Within BEEF-vdW, Cs2KRbO4Cl2 in Cm is found to have a mixing enthalpy with respect to Cm CsRbO2Cl and Cm CsKO2Cl of 0.859 meV/atom.